Calculated properties

According to SevenNet-l3i5 (machine-learned potential), tetragonal Be2CuAlTe4 (I-42m) has a formation energy from the elements of -0.35 eV per atom. At the DFT (PBEsol) level, rhombohedral InAl3NSb3 (R3m) shows a formation energy from the elements of 0.00 eV per atom. At the rev-vdW-DF2 level, 1T-WSe2 (P-3m1) shows a formation energy from the elements of -0.30 eV per atom. In experiments on WSe2 (P63/mmc), the formation enthalpy is -185.3 kJ/mol (298 K). At the SevenNet-0+D3(BJ) (machine-learned potential) level, monoclinic AgZn2GaS2Se2 (Cm) shows a formation energy from the elements of -0.59 eV per atom. According to RPA@r2SCAN, CaH2 (P42/mnm) has a formation energy from the elements of -0.54 eV per atom. Experimentally, CaH2 (Pnma) has a formation enthalpy of -186.2 kJ/mol (298 K). According to DFT-LDA, TiV2S6 (P-31m) (remark: doubtful: it includes the strain energy of another functional's geometry) has a formation energy from the elements of -1.15 eV per atom. At the TM level, rhombohedral In2B2Al3Sb7 (R3m) shows a formation energy from the elements of 0.28 eV per atom. At the MACE-MPA-0 (machine-learned potential) level, Ba2In2O5 (C2/m) shows a formation energy from the elements of -2.14 eV per atom. According to PET-OMat-S (machine-learned potential), monoclinic Ti5Cd2 (C2/m) has a formation energy from the elements of 0.05 eV per atom. At the r2SCAN meta-GGA level, orthorhombic Pb3Si (Pmma) shows a formation energy from the elements of 0.33 eV per atom. According to DFT (PBEsol), MgVRh4Ga2 (P4/mmm) has a formation energy from the elements of -0.62 eV per atom. According to r2SCAN meta-GGA, hexagonal NbCoAl (P-62m) has a formation energy from the elements of -0.32 eV per atom. According to DFT (PBEsol), Nb3Ru4Ti (I4/mmm) has a formation energy from the elements of -0.33 eV per atom. At the WC level, monoclinic MgZnZr2P4O16 (C2/m) (remark: doubtful: it includes the strain energy of another functional's geometry) shows a formation energy from the elements of -2.54 eV per atom. At the DFT (PBEsol) level, tetragonal Y2CoPtGa4Al8 (I4/mmm) shows a formation energy from the elements of -0.57 eV per atom. According to DFT (PBEsol), BaSrSnBiO6 (F-43m) has a formation energy from the elements of -2.00 eV per atom. According to DFT (PBEsol), orthorhombic Sc4CSeS2 (Cmme) has a formation energy from the elements of -1.57 eV per atom. At the rev-vdW-DF2 level, Al4N2PSb (Cm) shows a formation energy from the elements of -0.17 eV per atom. According to DFT-LDA, Ga2GeS5 (Cmcm) (remark: doubtful: it includes the strain energy of another functional's geometry) has a formation energy from the elements of -0.39 eV per atom. According to mBEEF, tetragonal Zr2Pd2InBi (I-42d) has a formation energy from the elements of -0.81 eV per atom. According to HSE06 hybrid DFT, tetragonal PbCdSe2 (P4/mmm) (remark: doubtful: it includes the strain energy of another functional's geometry) has a formation energy from the elements of -0.20 eV per atom. At the r2SCAN meta-GGA level, Mg6MnAs2 (P3) (remark: doubtful) shows a formation energy from the elements of -0.21 eV per atom. According to DFT (PBEsol), trigonal Ga3Al3As4Sb2 (P3m1) has a formation energy from the elements of -0.23 eV per atom. At the WC level, monoclinic CuSnCl3 (Pm) (remark: doubtful: it includes the strain energy of another functional's geometry) shows a formation energy from the elements of -0.77 eV per atom. At the r2SCAN+D3(BJ) level, orthorhombic C6H4ClN3 (Fdd2) shows a formation energy from the elements of 0.12 eV per atom. According to HSE06 hybrid DFT, orthorhombic Fe4Pt3Mn (Pmmm) (remark: doubtful: the cell isn't fully relaxed) has a formation energy from the elements of -0.44 eV per atom. According to MACE-MPA-0 (machine-learned potential), Ir3Cu (I4/mmm) has a formation energy from the elements of 0.11 eV per atom. At the r2SCAN-L level, ScAlSi2 (P-3m1) (remark: doubtful: it includes the strain energy of another functional's geometry) shows a formation energy from the elements of -0.32 eV per atom. At the SG4 level, monoclinic Ti6In6P2N (C2/m) (remark: doubtful: it includes the strain energy of another functional's geometry) shows a formation energy from the elements of -0.69 eV per atom. At the DFT-LDA level, Ge2SeTe (Cm) shows a formation energy from the elements of -0.17 eV per atom. According to HSE06 hybrid DFT, In4Al3As4Sb3 (R3m) (remark: doubtful: it includes the strain energy of another functional's geometry) has a formation energy from the elements of -0.34 eV per atom. According to PBEsol+D3(BJ)-ATM, tetragonal PuGa (I4/mmm) (remark: doubtful: it relaxed to a cell whose proportions differ from the given one's by over 8%) has a formation energy from the elements of -0.40 eV per atom.